HfV2C2 (No. 166), uniaxial strain ε = +1.5% along [11-20] by r2SCAN meta-GGA => near-Fermi-level density of states (DOS, window half-width ≈ 0.2 eV) 0.392 states/eV per atom, strain energy Es 3.041 meV atom⁻¹, uniaxial stress (tension positive) 5.530 GPa
Sb4S2SeTe3 (No. 44) by HSE06 hybrid DFT => near-Fermi-level density of states (DOS, window half-width ≈ 0.2 eV) 0.291 states/eV per atom
NbZrAl4 (No. 216) by DFT (PBEsol) => near-Fermi-level density of states (DOS, window half-width ≈ 0.2 eV) 0.395 states/eV per atom
Co5Al (No. 189), pressurized to 8 GPa by PBEsol+SOC => near-Fermi-level density of states (DOS, window half-width ≈ 0.2 eV) 1.254 states/eV per atom, maximum site-projected spin moment 1.344 μ_B, maximum magnitude of the site-projected orbital moment 0.068 μ_B